Calculated properties

formula	space group	case	theory	remark	result
LiHZnCO4	#31	phosphorus atom occupying an oxygen lattice site (site 3 of 4), 1-in-16 replacement	WC	-	net μ_spin per cell 1 μB; largest local spin magnetic moment μ_spin 0.293 μB
Hf5Te4	#87	-	N12	-	density of states within about 0.2 eV of the Fermi energy 0.589 states/eV per atom
Mo3W4Ta4	#12	-	PBEsol	-	density of states within about 0.4 eV of the Fermi energy 0.525 states/eV per atom; modulus of rigidity (Hill average) 110.0 GPa; Young's modulus E in the Hill approximation 290.7 GPa; Poisson's ratio from the Hill-averaged bulk and shear moduli 0.321; polycrystalline longitudinal sound velocity 5.059 km/s; isotropic aggregate V_S 2.597 km/s
(1 0 0)-oriented Cu2Rh5Mn surface	#139	9.4 Å slab	PET-OMat-S (machine-learned potential)	-	specific surface energy 2.12 J m⁻²
(1 1 0)-oriented Ga2ZnIr3 surface	#123	6.4 Å slab	r2SCAN	-	density of states within about 0.2 eV of the Fermi energy 0.535 states/eV per atom
BaAlGe	P63/mmc	Rb substituting for Ba (site 1 of 2), 1 in 16	r2SCAN	-	density of states within about 0.4 eV of the Fermi energy 0.442 states/eV per atom
(1 1 0)-oriented Mn3Cd2O8 surface	#12	10.0 Å slab	HISS	not the ground state	E_vac − E_VBM 7.66 eV
TiIrO4	I41md	(110) surface, 9.3 Å film	HSE12s	-	calculated band gap 0.44 eV